tin carbide (SnC) (P6₃/mmc) by PBE+D3(BJ) -> ρ 4.843 g cm⁻³, average nearest-neighbor distance 2.071 Å, cell parameter a 3.587 Å, mean bond length between the Sn site and its 3 nearest neighbours 2.071 Å
β′-AgZn, -2.25% equibiaxial strain in (001) by r²SCAN -> ρ 9.309 g cm⁻³, average nearest-neighbor distance 2.720 Å, shortest Ag–X distance (X in the first shell) 2.720 Å, longest Ag bond length in the first coordination shell 2.720 Å, (001) out-of-plane strain 4.022 %
Li₂BaSrCl₆ (P4/mmm) by GGA-PBEsol -> ρ 3.479 g cm⁻³, average nearest-neighbor distance 2.568 Å, cell parameter a 4.760 Å, c 9.509 Å, mean bond length between the Cl site and its 2 nearest neighbours 2.379 Å
Lu₂ScAlO₆ (P4/mmm) by GGA-PBE -> ρ 7.611 g cm⁻³, average nearest-neighbor distance 2.028 Å, cell parameter a 3.857 Å, c 7.594 Å, mean bond length between the Lu site and its 12 nearest neighbours 2.714 Å
MoCo (Pm-3m) by GGA-PBE -> ρ 9.524 g cm⁻³, average nearest-neighbor distance 2.598 Å, cell parameter a 3.000 Å, d_min(Mo–any atom) 2.598 Å
Sr₂OF₂ (Cmmm) by r²SCAN -> ρ 4.490 g cm⁻³, average nearest-neighbor distance 2.470 Å, cell parameter a 3.910 Å, b 13.48 Å, c 3.217 Å, mean bond length between the F site and its 12 nearest neighbours 2.888 Å
GaSb2BN4 (Pmm2) by rev-vdW-DF2 -> ρ 5.460 g cm⁻³, average nearest-neighbor distance 1.763 Å, cell parameter a 3.049 Å, b 6.059 Å, c 6.257 Å, mean bond length between the Sb site and its 3 nearest neighbours 2.183 Å
W3ZrN4 (P3m1) by GGA-PBE -> ρ 11.42 g cm⁻³, average nearest-neighbor distance 1.994 Å, cell parameter a 3.067 Å, c 12.48 Å, mean bond length between the Zr site and its 4 nearest neighbours 2.109 Å
Hg₄BeSeTe₄ (R3m) by GGA-PBEsol -> ρ 7.503 g cm⁻³, average nearest-neighbor distance 2.653 Å, cell parameter a 4.431 Å, c 54.71 Å, mean bond length between the Be site and its 4 nearest neighbours 2.578 Å
Ge (R-3), at 8 GPa by GGA-PBEsol -> ρ 6.502 g cm⁻³, average nearest-neighbor distance 2.404 Å, d_min(Ge–any atom) 2.404 Å; vs measured: Ge (diamond, Fd-3m) at ambient pressure: density = 5.35 g/cm³ (293 K)
ScAl2N3 (Cm) by GGA-PBE -> ρ 3.303 g cm⁻³, average nearest-neighbor distance 1.932 Å, cell parameter a 11.63 Å, b 3.257 Å, c 7.643 Å, β (conventional cell) 101.9 degrees
V2O5 (I4/mmm) by GGA-PBEsol -> ρ 2.854 g cm⁻³, average nearest-neighbor distance 1.772 Å, cell parameter a 4.924 Å, c 8.730 Å, mean bond length between the V site and its 5 nearest neighbours 1.785 Å; vs measured: V2O5 (shcherbinaite, Pmmn): density = 3.36 g/cm³ (synthetic)
HfSn₃S₄O₄ (Cmmm) by GGA-PBE -> ρ 5.787 g cm⁻³, average nearest-neighbor distance 2.252 Å, cell parameter a 6.884 Å, b 8.723 Å, c 6.948 Å, mean radius of the first coordination shell around the tin site 2.168 Å
TaCrN2 (P3m1), spins alternating (10-11) planes by GGA-PBEsol -> ρ 9.664 g cm⁻³, average nearest-neighbor distance 1.946 Å
Pd₃Ag₃Sn₂ (Pmm2) by GGA-PBE -> ρ 10.31 g cm⁻³, average nearest-neighbor distance 2.851 Å, cell parameter a 4.730 Å, b 5.932 Å, c 5.054 Å, mean bond length between the Pd site and its 12 nearest neighbours 2.921 Å
LiIn₃Ga₃Bi (P4mm) by GGA-PBEsol -> ρ 7.253 g cm⁻³, average nearest-neighbor distance 2.943 Å, cell parameter a 4.555 Å, c 8.493 Å, mean bond length between the In site and its 13 nearest neighbours 3.297 Å
tantalum disilicide (TaSi₂) (Fddd) by GGA-PBE -> ρ 8.881 g cm⁻³, average nearest-neighbor distance 2.548 Å, cell parameter a 4.800 Å, b 8.532 Å, c 8.661 Å, mean bond length between the Ta site and its 10 nearest neighbours 2.732 Å; vs measured: TaSi2 (hexagonal, P6222): density = 9.07 g/cm³ (X-ray density)
ScBN₂ (P-6m2) by rev-vdW-DF2 -> ρ 2.293 g cm⁻³, average nearest-neighbor distance 1.828 Å, cell parameter a 3.165 Å, c 6.993 Å, mean bond length between the Sc site and its 3 nearest neighbours 1.828 Å
InAlPAs (Pm) by LDA -> ρ 4.359 g cm⁻³, average nearest-neighbor distance 2.431 Å, cell parameter a 7.022 Å, b 4.058 Å, c 7.024 Å, β (conventional cell) 109.4 degrees
ordered Hf₀.₅Zr₀.₅ (Pm-3m) by GGA-PBE -> ρ 9.933 g cm⁻³, average nearest-neighbor distance 3.082 Å, cell parameter a 3.559 Å, d_min(Zr–any atom) 3.082 Å
TaWCN (P3m1) by GGA-PBE -> ρ 15.01 g cm⁻³, average nearest-neighbor distance 2.214 Å, cell parameter a 2.925 Å, c 5.832 Å, mean bond length between the W site and its 6 nearest neighbours 2.214 Å
Mo (P63/mmc) by GGA-PBE -> ρ 9.884 g cm⁻³, average nearest-neighbor distance 2.759 Å, cell parameter a 2.759 Å, c 4.892 Å, mean bond length between the Mo site and its 12 nearest neighbours 2.839 Å; vs measured: Mo (Im-3m): density = 10220 kg/m³ (>99% pure)
Ga2PSb (P3m1) by GGA-PBE -> ρ 4.796 g cm⁻³, average nearest-neighbor distance 2.470 Å, cell parameter a 4.133 Å, c 6.838 Å, mean bond length between the Ga site and its 4 nearest neighbours 2.546 Å
Hg₅MnSe₂Te₄ (Cm) by GGA-PBE -> ρ 7.102 g cm⁻³, average nearest-neighbor distance 2.709 Å, cell parameter a 7.885 Å, b 13.69 Å, c 7.480 Å, β (conventional cell) 90.14 degrees